{"formula": "α-Al2O3", "sg": "#167", "case": "silicon incorporated on the aluminum sublattice next to silicon incorporated on the aluminum sublattice (SiAl–SiAl), charge +1, spin 1/2, about C1 symmetry, nucleus: O with 3 Al at 1.81 to 1.91 Å, 2.29 Å from the atom with the most spin", "xc": "PBEsol on HSE06 geometries", "remark": "this charge is never the stable one", "isotropic hyperfine parameter a for ¹⁷O [MHz]": -100, "¹⁷O dipolar hyperfine coupling T (A∥ = a_iso + 2T) [MHz]": -12.2, "¹⁷O quadrupole coupling constant [MHz]": 2.15, "N↑ − N↓ in the atom's Voronoi cell [electrons]": 0.091}
{"formula": "monoclinic HfO2", "sg": "P21/c", "case": "Al on Hf's site next to Nb on Hf's site, charge -1, spin 1/2, about C1 symmetry, nucleus: O with 1 Nb at 2.02 Å and 2 Hf at 2.08 to 2.12 Å, 2.02 Å from the atom with the most spin", "xc": "HSE06", "isotropic hyperfine parameter a for ¹⁷O [MHz]": 3.78, "¹⁷O dipolar hyperfine coupling T (A∥ = a_iso + 2T) [MHz]": -3.75, "¹⁷O quadrupole coupling constant [MHz]": -1.42, "EFG asymmetry parameter η": 0.66, "N↑ − N↓ in the atom's Voronoi cell [electrons]": 0.029, "l = 1 component of the spin population in the atom's PAW sphere [electrons]": 0.003}
{"formula": "m-ZrO2", "case": "lanthanum incorporated on the zirconium sublattice next to a missing oxygen atom (LaZr–VO), charge 0, spin 1/2, on the O site with 3 Zr at a mean 2.09 Å, about C1 symmetry, nucleus: O with 4 Zr at 2.09 to 2.28 Å, 2.09 Å from the atom with the most spin", "xc": "r2SCAN on HSE06 geometries", "remark": "in a test radical the isotropic part was over 25% off the all-electron value", "isotropic hyperfine parameter a for ¹⁷O [MHz]": -7.22, "¹⁷O dipolar hyperfine coupling T (A∥ = a_iso + 2T) [MHz]": -1.63}